First-principles data

(101)-oriented alpha-cristobalite SiO2 with 4.9 Q3 Si-OH surface sites per nm², band of the O-H stretch of weakly hydrogen-bonded OH bonded to Si (the higher in wavenumber of 2 such; one mode per cell) at the reacting site before the step O-HfBr3* + H → O-HfBr2* + HBr (earlier: HfBr4 binds at O-H and loses Br as HBr), 1.6 nm² supercell by rev-vdW-DF2 -> mean length of the stretching bonds 0.975 Å